near-interface Si vacancy at nitrided SiO2 on the polar faces of 4H-SiC, 3.8 Å into the 4H-SiC from interface 2, the C face, (000-1), of 4H-SiC against nitrided SiO2, at a site bonded to 4 C by TASK (remark: one site in one model; one charge is only metastable; the same calculation in HSE06 missed its lab check) => transition level above valence band of 4H-SiC (-3/-4) 3.08 eV